DFT results

With rev-vdW-DF2, we obtain for V5Pd in Cmmm, #65 (pressure: 3 GPa) an electronic DOS in a window of about ±0.2 eV centered on the Fermi energy of 0.909 states/eV per atom.
With r²SCAN, we obtain for Pt2Cu in C2/c (on the lattice of Al2Cu) a mean nearest-neighbor separation of 2.682 Å and a mean distance d_avg of the 12 nearest atoms from the Pt site of 2.723 Å.
Calculations on PdSn2 in Pnnm with HSEsol yield an electronic DOS in a window of about ±0.2 eV centered on the Fermi energy of 0.313 states/eV per atom.
Calculations on AgIn4AlSe8 in P-42m, #111 with DFT-LDA (remark: doubtful: the gap is so narrow that the bands may be inverted) yield a hole effective mass (harmonic mean over directions) of 0.881 mₑ.
Calculations on ordered Hf0.75Zr0.25C in Pmmm, #47 (in the Hf3TaC4 lattice) with HSE yield an electronic DOS in a window of about ±0.2 eV centered on the Fermi energy of 0.089 states/eV per atom.
With r²SCAN, we obtain for lithium niobate-type ZnGeO3 (+1% axial strain in the [11-20] direction) a total (electronic + ionic) dielectric constant of 18.4.
With HISS, we obtain for Co2PtNi in I4/mmm (-2% biaxial strain in the (100) plane) a calculated energy gap of 0.00 eV.
Calculations on ordered CdS0.75Se0.125Te0.125 in R3m, #160 with TM (remark: doubtful: it includes the strain energy of another functional's geometry) yield a ΔE_f of -0.54 eV/atom.